DFT results

Au3InBi4 (P-3m1, trigonal), on the lattice of Au3InSn4 by PBEsol => mean nearest-neighbor separation 2.858 Å, mean first-shell distance ⟨R⟩ for the Bi site 3.003 Å
AuAg2Cu2In7 (P2, monoclinic), -3% biaxial strain in the (001) plane, other dimensions held by r2SCAN => mean nearest-neighbor separation 2.740 Å, shortest center-to-vertex distance in the Au coordination polyhedron 2.812 Å, d_max from Au to its first coordination shell 3.632 Å
CuAu2Sb2 (I4/mmm, tetragonal), on the lattice of LiAu2Sb2 by PBE => mean nearest-neighbor separation 2.947 Å, average of the 16 shortest interatomic distances from the Cu site 3.679 Å
NbVN2 (Pmm2, orthorhombic), -1.5% uniaxial strain along [100], other dimensions held by PBEsol => mean nearest-neighbor separation 2.092 Å, shortest center-to-vertex distance in the Nb coordination polyhedron 2.132 Å, d_max from Nb to its first coordination shell 2.236 Å
BN, sheet, -1.2% uniaxial strain along a shortest lattice vector by PBE => mean nearest-neighbor separation 1.440 Å, thickness excluding van der Waals radii 0.000 Å, shortest center-to-vertex distance in the B coordination polyhedron 1.440 Å, d_max from B to its first coordination shell 1.449 Å, transverse in-plane strain ε_trans 0.272 %
YFe3GaBi (P-6m2, hexagonal), on the lattice of YRu3GaBi by PBEsol => mean nearest-neighbor separation 2.624 Å, average of the 8 shortest interatomic distances from the Fe site 2.706 Å
MgSnAs2 (R3m, rhombohedral), +3% uniaxial strain along [0001], other dimensions held by PBE => mean nearest-neighbor separation 2.631 Å, shortest center-to-vertex distance in the Sn coordination polyhedron 2.591 Å, d_max from Sn to its first coordination shell 2.768 Å
Hf3Nb2CN4 (R-3m), +5.4% shear strain between [1-100] and [0001] by PBEsol => mean nearest-neighbor separation 2.173 Å, shortest center-to-vertex distance in the N coordination polyhedron 2.170 Å, d_max from N to its first coordination shell 2.321 Å
BiInSe3, 2D form, +1.5% biaxial strain in its plane by PBEsol => mean nearest-neighbor separation 2.793 Å, thickness excluding van der Waals radii 6.539 Å, shortest center-to-vertex distance in the Se coordination polyhedron 2.678 Å, d_max from Se to its first coordination shell 3.052 Å
BaF2 (Pnma, orthorhombic), on the lattice of PbF2 by PBEsol => mean nearest-neighbor separation 2.544 Å, average of the 7 shortest interatomic distances from the Ba site 2.585 Å
D019 Ti3Sn (P63/mmc, hexagonal), +1.5% shear strain between [11-20] and [0001] by PBEsol => mean nearest-neighbor separation 2.856 Å, shortest center-to-vertex distance in the Ti coordination polyhedron 2.840 Å, d_max from Ti to its first coordination shell 2.967 Å
MgCoO2 (Pmn21, orthorhombic), +2% biaxial strain in the (010) plane, other dimensions held by PBEsol => mean nearest-neighbor separation 1.978 Å, shortest center-to-vertex distance in the O coordination polyhedron 1.971 Å, d_max from O to its first coordination shell 2.002 Å
ordered Sn0.125Si0.875C (R3m, rhombohedral), +2.25% shear strain between [11-20] and [1-100] by PBEsol => mean nearest-neighbor separation 1.892 Å, shortest center-to-vertex distance in the Si coordination polyhedron 1.842 Å, d_max from Si to its first coordination shell 1.928 Å
GeCrTe3 (R-3, rhombohedral), +2% biaxial strain in the (0001) plane, other dimensions held by PBE+D3(BJ) => mean nearest-neighbor separation 2.611 Å, shortest center-to-vertex distance in the Te coordination polyhedron 2.628 Å, d_max from Te to its first coordination shell 2.764 Å
La2PtAu (Amm2), +3.6% shear strain between [010] and [100] by PBEsol => mean nearest-neighbor separation 3.023 Å, shortest center-to-vertex distance in the Pt coordination polyhedron 3.016 Å, d_max from Pt to its first coordination shell 3.235 Å
CoAuInBi (Pmn21), +4.5% shear strain between [001] and [010] by r2SCAN => mean nearest-neighbor separation 2.647 Å, shortest center-to-vertex distance in the Au coordination polyhedron 2.718 Å, d_max from Au to its first coordination shell 3.524 Å
InBi3Te3 (R3m, rhombohedral), +3% biaxial strain in the (0001) plane, other dimensions held by PBE+D3(BJ) => mean nearest-neighbor separation 3.100 Å, shortest center-to-vertex distance in the In coordination polyhedron 2.971 Å, d_max from In to its first coordination shell 3.407 Å
LiBiO3 (P21/c), on the lattice of LiNbO3 by PBEsol => mean nearest-neighbor separation 1.920 Å, average of the 6 shortest interatomic distances from the Bi site 2.105 Å
CrFeO3 (R-3), +2.4% uniaxial strain along [0001], other dimensions held by PBE => mean nearest-neighbor separation 1.952 Å, shortest center-to-vertex distance in the O coordination polyhedron 1.950 Å, d_max from O to its first coordination shell 2.285 Å
YScInN3 (Imm2, orthorhombic), +3.6% shear strain between [001] and [100] by PBEsol => mean nearest-neighbor separation 2.253 Å, shortest center-to-vertex distance in the N coordination polyhedron 2.215 Å, d_max from N to its first coordination shell 2.540 Å
CdSnO2 (P4mm), on the lattice of MgSnO2 by r2SCAN+D3(BJ) => mean nearest-neighbor separation 2.170 Å, average of the 4 shortest interatomic distances from the Cd site 2.232 Å
LiPOS (P3m1, trigonal), on the lattice of LiVOS by PBEsol => mean nearest-neighbor separation 2.119 Å, average of the 7 shortest interatomic distances from the P site 2.227 Å
Th2Co17 (R-3m), +3% uniaxial strain along [11-20], other dimensions held by PBEsol => mean nearest-neighbor separation 2.421 Å, shortest center-to-vertex distance in the Co coordination polyhedron 2.332 Å, d_max from Co to its first coordination shell 2.950 Å
ordered In0.25Ga0.75S (P3m1, trigonal), on the lattice of InGa3Se4 by PBE+D3(BJ) => mean nearest-neighbor separation 2.449 Å, average of the 3 shortest interatomic distances from the S site 2.449 Å
La3Tl (Pm-3m, cubic), +1.5% biaxial strain in the (001) plane, other dimensions held by PBEsol => mean nearest-neighbor separation 3.540 Å, shortest center-to-vertex distance in the La coordination polyhedron 3.540 Å, d_max from La to its first coordination shell 3.566 Å
Ni2In3 (P-3m1, trigonal), +1.5% biaxial strain in the (11-20) plane, other dimensions held by PBEsol => mean nearest-neighbor separation 2.638 Å, shortest center-to-vertex distance in the In coordination polyhedron 2.632 Å, d_max from In to its first coordination shell 3.179 Å
KLaHfPbO6 (F-43m) by PBEsol (remark: doubtful) => mean nearest-neighbor separation 2.226 Å
FePdGeSi (P21, monoclinic), on the lattice of FeNiGeSi by PBE => mean nearest-neighbor separation 2.337 Å, average of the 13 shortest interatomic distances from the Pd site 2.625 Å
Zr2SnPtSe8, sheet by PBE => mean nearest-neighbor separation 2.612 Å, thickness excluding van der Waals radii 3.246 Å, lattice parameter a 7.573 Å, lattice parameter b 13.08 Å, average of the 3 shortest interatomic distances from the Se site 2.683 Å
SnNb2S6 (P-3m1, trigonal), on the lattice of SnPt2S6 by PBE+D3(BJ) => mean nearest-neighbor separation 2.520 Å, average of the 6 shortest interatomic distances from the Nb site 2.508 Å
PbF2 (Fm-3m, cubic), +4.5% shear strain between [110] and [001] by PBE => mean nearest-neighbor separation 2.565 Å, shortest center-to-vertex distance in the F coordination polyhedron 2.565 Å, d_max from F to its first coordination shell 2.636 Å
Na2FBr (Pmmn), on the lattice of Ag2FBr by PBE => mean nearest-neighbor separation 2.530 Å, average of the 7 shortest interatomic distances from the Na site 2.773 Å